DFT results

manganese disilicide [No. 140] by revPBE -> density of states within about 0.2 eV of the Fermi level 0.629 states/eV per atom
VWS2Se2, isolated sheet, on the lattice of NbWS2Se2 by MS2 -> density of states within about 0.2 eV of the Fermi level 0.473 states/eV per atom
PdPb$_{2}$ [No. 140], at 0.5 GPa by GGA-PBEsol -> density of states within about 0.2 eV of the Fermi level 0.487 states/eV per atom, melting point 760.3 K [experiment: PdPb2 (I4/mcm) at ambient pressure: melting point 454 °C]
Hf4CN3 [Cmmm] by revTPSS -> density of states within about 0.2 eV of the Fermi level 0.251 states/eV per atom
PbVN$_{2}$ [No. 166], at 12 GPa by WC -> density of states within about 0.2 eV of the Fermi level 0.391 states/eV per atom, mean Fermi velocity 4.116 10⁵ m/s
MnCoC$_{2}$O$_{6}$ [No. 148] by LDA (remark: not the ground state; doubtful: the average over energy may be far from the value at the Fermi level itself, and can even change the other way) -> density of states within about 0.2 eV of the Fermi level 0.794 states/eV per atom, spin polarisation near the Fermi level -43.79 %
Cu3Au-type MnPt$_{3}$ by GGA-PBEsol -> density of states within about 0.2 eV of the Fermi level 0.803 states/eV per atom, mean Fermi velocity 4.112 10⁵ m/s, spin polarisation near the Fermi level 28.35 %, largest spin moment on one atom 3.670 μB [experiment: ordered moment 3.64 μB (Cu3Au type, for Mn)]
YNbCoAu [No. 38] by GGA-PBEsol -> density of states within about 0.2 eV of the Fermi level 0.524 states/eV per atom, mean Fermi velocity 3.435 10⁵ m/s
BaPbRu2O6 [Imm2] by PW91 -> density of states within about 0.2 eV of the Fermi level 0.462 states/eV per atom, spin polarisation near the Fermi level -9.13 %, largest spin moment on one atom 1.150 μB
CaF2-type nickel disilicide, -3% uniaxial strain along [001] by GGA-PBE -> density of states within about 0.2 eV of the Fermi level 0.300 states/eV per atom, mean Fermi velocity 6.738 10⁵ m/s, energy relative to the unstrained cell 3.105 meV/atom, uniaxial stress, positive in tension -2.200 GPa
L10 PtPd [No. 123], +1.5% biaxial strain in the (001) plane, other dimensions held by GGA-PBE -> density of states within about 0.2 eV of the Fermi level 1.964 states/eV per atom, mean Fermi velocity 3.100 10⁵ m/s, energy relative to the unstrained cell 9.406 meV/atom, mean in-plane stress, positive in tension 6.137 GPa
AlNbBi$_{2}$Cl$_{2}$ [No. 10] by WC -> density of states within about 0.2 eV of the Fermi level 0.639 states/eV per atom
PtNiSi$_{2}$ [No. 99], +3% uniaxial strain along [100] by rev-vdW-DF2 -> density of states within about 0.2 eV of the Fermi level 0.275 states/eV per atom, mean Fermi velocity 5.467 10⁵ m/s, energy relative to the unstrained cell 2.798 meV/atom, uniaxial stress, positive in tension 2.233 GPa
Ti2NbN3 [P-3m1], -1.5% biaxial strain in the (0001) plane by revTPSS -> density of states within about 0.2 eV of the Fermi level 0.440 states/eV per atom
ZrVS$_{4}$ [No. 187], +0.5% biaxial strain in the (0001) plane by r²SCAN -> density of states within about 0.2 eV of the Fermi level 0.171 states/eV per atom, spin polarisation near the Fermi level 33.77 %, largest spin moment on one atom 1.064 μB
ZrCoH3 [Cmcm], no spin by GGA-PBE -> density of states within about 0.2 eV of the Fermi level 0.500 states/eV per atom
tetragonal perovskite SRO [No. 140], +2.25% biaxial strain in the (001) plane by PW91 -> density of states within about 0.2 eV of the Fermi level 0.750 states/eV per atom, spin polarisation near the Fermi level -25.95 %, largest spin moment on one atom 0.537 μB [experiment: unstrained SrRuO3 (perovskite, Pnma): ordered moment 1.4 μB (for Ru, neutron diffraction)]
Hg$_{2}$PCl [No. 160] by revPBE+D3(BJ) -> density of states within about 0.2 eV of the Fermi level 0.152 states/eV per atom, mean Fermi velocity 3.421 10⁵ m/s
ZrSnTe$_{4}$, freestanding sheet by r²SCAN -> density of states within about 0.2 eV of the Fermi level 0.261 states/eV per atom
RuCo$_{3}$ [No. 166], -2% biaxial strain in the (0001) plane by GGA-PBEsol -> density of states within about 0.2 eV of the Fermi level 1.323 states/eV per atom, mean Fermi velocity 3.137 10⁵ m/s, spin polarisation near the Fermi level -33.00 %, largest spin moment on one atom 1.589 μB, energy relative to the unstrained cell 17.52 meV/atom, mean in-plane stress, positive in tension -13.01 GPa
Ba$_{2}$CuTe$_{3}$ [No. 174] by GGA-PBEsol -> density of states within about 0.2 eV of the Fermi level 0.893 states/eV per atom
MoAg [No. 65] by AM05 -> density of states within about 0.2 eV of the Fermi level 0.669 states/eV per atom, mean Fermi velocity 5.640 10⁵ m/s
CaBi2Pb [P4/mmm], +1% uniaxial strain along [100], other dimensions held by GGA-PBEsol -> density of states within about 0.2 eV of the Fermi level 0.596 states/eV per atom, mean Fermi velocity 6.811 10⁵ m/s, energy relative to the unstrained cell 0.480 meV/atom, uniaxial stress, positive in tension 0.498 GPa
B2 RuGa by LDA -> density of states within about 0.2 eV of the Fermi level 0.880 states/eV per atom, mean Fermi velocity 4.856 10⁵ m/s